First-principles data

TiPtSSe$_3$ (Pm, #6)
functional: optB88-vdW
enthalpy of formation: -0.8 eV/atom

CdLu$_3$N (Pm$\bar{3}$m, #221)
functional: MACE-MPA-0 (machine-learned potential)
speed of sound (longitudinal, polycrystalline): 3.954 km/s
shear sound speed (polycrystalline): 2.277 km/s
elastic-constant Debye temperature T$_D$: 274.3 K

CdHg$_2$Zn$_2$S$_5$ (Imm2, #44)
functional: HSE06
computed bandgap: 1.5 eV

Sc$_2$NiAl$_8$ (P4/mmm, #123)
functional: r2SCAN
density: 3.350 g/cm³
average nearest-neighbor distance: 2.673 angstrom
lattice parameter a: 4.113 angstrom
unit-cell edge length c: 10.68 angstrom
mean bond length between the Sc site and its 12 nearest neighbours: 2.887 angstrom